monoclinic Ba$_2$Ag$_5$Ga$_4$ in C2/m by r2SCAN → mean Bader charge on barium atoms 1.28 e, mean Bader charge on silver atoms -0.37 e, mean Bader charge on gallium atoms -0.17 e